Calculated properties

When a zinc-blende GaP(1 1 0) slab (F-43m) (7.7 Å film) is calculated with PBEsol, the surface energy is 0.87 J m⁻². When it is measured, the surface energy is 1.9 J/m² (zinc-blende, (110) face).

When a CuPt-ordered Al₀.₅Ga₀.₅As(11-20) slab (10.0 Å film) is calculated with r2SCAN (remark: doubtful: it includes the strain energy of another functional's geometry), the surface energy is 0.80 J m⁻².

We ran PBEsol on the neutral strontium vacancy (site 3 of 3) in strontium cadmium oxide (Sr₅CdO₆) (Pmmm) (24-atom cell, from the pure elements) and found that its formation energy E_f is 7.83 eV.

We ran r2SCAN on Ca2SnO4 (Pbam) and found that its calculated lowest direct band-gap energy E_dir is 3.444 eV. Experimentally, Ca2SnO4 (Pbam) has a band gap of 5.05 eV.

When the (001) surface of PtGe2 (Pnnm) (5.8 Å film) is calculated with PET-OMat-S (machine-learned potential), the surface energy is 0.85 J m⁻².

We ran r2SCAN+rVV10 on a neutral Ga vacancy (site 1 of 4) in Ga4Te2SeS (P3m1) (32-atom cell, from the pure elements) (remark: doubtful: it includes the strain energy of another functional's geometry) and found that its formation energy E_f is 2.17 eV.

We ran r2SCAN on a Pb₃SSe₂(0 1 0) slab (Immm) (9.1 Å film) and found that its calculated Eg is 1.13 eV.

When a neutral C vacancy in Hf2TiCN2 (P3m1) (24-atom cell, from the pure elements) is calculated with PBE, the formation energy E_f is 1.59 eV.

We ran PET-MAD-S 1.6 (machine-learned potential) on the neutral germanium vacancy in Si₃CGe₂ (I-4m2) (30-atom cell, from the pure elements) and found that its formation energy E_f is 1.02 eV.

We ran GW (G0W0 from PBE) on NaH (Fm-3m) and found that its calculated Eg is 6.14 eV.

When a 2D sheet of MoSSe (P-3m1) (2 layers) is calculated with LDA, the ionization potential (IP) is 4.73 eV.

We ran PBE on SnSiGe (Cm) and found that its unit-cell edge length a is 13.89 Å, its length of lattice vector b is 4.206 Å, its cell parameter along the c axis is 5.972 Å, its theoretical density is 4.615 g/cm^3, its mean nearest-neighbor separation is 2.497 Å and its β angle of the conventional unit cell is 115.1 deg.

We ran PET-OMat-S (machine-learned potential) on Hf4CN (Cmmm) (remark: without LO-TO splitting) and found that its highest-frequency Γ mode without LO–TO splitting is 577 cm^-1.

We ran PBE+D3(BJ) on Ga₂Al₄P₃Sb₃ (Pm) and found that its V/N is 24.3 Å3/atom.

When neutral antisite zirconium on the vanadium sublattice in zirconium vanadium fluoride (ZrVF₆) (I4/mmm) (32-atom cell, from the pure elements) is calculated with RPBE (remark: doubtful: it includes the strain energy of another functional's geometry), the formation energy E_f is 0.65 eV.

When LaSc₃ intermetallic (Pm-3m) is calculated with LDA, the ΔHf is 0.09 eV per atom.